a Ga dangling bond (backed by three N) with added H near the interface of SiO2 on the polar faces of GaN, 0.6 Å into the GaN from interface 1, the Ga face, (0001), of GaN against SiO2 | r2SCAN (remark: one site in one model; this method missed its lab check) | Ga-H bond length, charge state 0 1.526 angstrom | ν̃_harm(Ga-H), charge state 0 2149 cm-1 | anharmonic Ga-H stretch LVM frequency, charge state 0 2109 cm-1 | Ga-D stretch frequency in the harmonic approximation, charge state 0 1531 cm-1 | anharmonically corrected Ga-D stretch wavenumber for charge state 0 1510 cm-1